crystal & case & functional & remark & result \\
\hline
CaMgSi$_{2}$O$_{6}$ in non-crystalline form & one H2O molecule, most favorable site in one cell, center to nearest glass atom 2.16 Å before insertion, shortest contact after insertion 1.51 Å for H–O, no thermal motion & r²SCAN+rVV10 & a learned potential made the glass; bonds of the glass change; for the intact gas, which may also react with the glass & rigid-host harmonic ω$_{max}$ of the guest 3650 cm^-1; guest harm. vib. freq. (2nd highest, glass fixed) 2670 cm^-1; 3rd highest guest harmonic frequency in the frozen-host approximation 1590 cm^-1; harmonic wavenumber ν̃ of the 4th highest guest mode in a rigid glass matrix 1050 cm^-1; harmonic wavenumber ν̃ of the 5th highest guest mode in a rigid glass matrix 820 cm^-1; harmonic wavenumber ν̃ of the 6th highest guest mode in a rigid glass matrix 580 cm^-1 \\
BCl3 adsorbed on AlN(0001), with OH on three in four of the top Al atoms and H2O on the rest & coverage 1.00 per nm², intact & ωB97M-V//r²SCAN+rVV10 & not checked against measurements; the slab has an unscreened polarization field; the surface is metastable, as it has a lower form; a bond of the surface opens & E$_{slab}$+ads − E$_{slab}$ − E$_{ads}$,free -1.78 eV \\
reaction Co(tmeda)Cl2(g) + SiH4(g) → Co(s) + CH3N(CH3)CHCHN(CH3)CH3(g) + SiCl2(g) + 3 H2(g) & tmeda: tetramethylethylenediamine & RPBE//rev-vdW-DF2 & this method missed its lab check, putting depositions too far uphill & ΔE$_{elec}$ of reaction 1.30 eV; reaction Gibbs energy at 200 °C with all gaseous species at partial pressures of 1 bar -1.05 eV; reaction Gibbs energy at 300 °C with all gaseous species at partial pressures of 1 bar -1.46 eV; reaction Gibbs energy at 400 °C with all gaseous species at partial pressures of 1 bar -1.87 eV \\
baddeleyite-type hafnia & pair made of a titanium-on-hafnium substitution and an yttrium-on-hafnium substitution, charge 0, spin 1/2, about C1 symmetry, nucleus: Y with 7 O at 2.15 to 2.46 Å, part of the defect, 4.54 Å from the atom with the most spin & PBEsol on HSE06 geometries & a lower, rearranged state exists; the isotropic part lacks core polarization & ⁸⁹Y isotropic hyperfine coupling constant -5.75 MHz; ⁸⁹Y dipolar hyperfine coupling constant T (A∥ = A$_{iso}$ + 2T) -1.80 MHz \\